Simulation summary

We ran r2SCAN+rVV10 on WPN3 (P-6m2) and found that its atomic volume is 9 Å3/atom.
When scandium monosilicide (ScSi) (Immm) is calculated with a learned potential, on a structure that the potential relaxed and DFT didn't, the mean atomic volume of the structure optimised with a machine-learned potential and not with DFT is 17.77 Å3/atom, the E_f (MLIP energy and geometry, not DFT-relaxed) is -0.675 eV per atom and the ML-potential decomposition energy (negative if stable, structure relaxed by the potential and not by DFT) is 147 meV/atom.
We ran r2SCAN on TaVO3F4 (P3m1) and found that its atomic volume is 15 Å3/atom.
We ran r2SCAN on BaCa2LaMnFeNb2O12 (Cc) and found that its modulus of elasticity in shear is 69 GPa and its Young modulus is 176 GPa.